Simulation summary

Formula & Space group & Method & Orientationally averaged effective hole mass (harmonic average) [m_e] \\
\hline
cubic CrSc2H6 & Fm-3m & LDA & 3.287 \\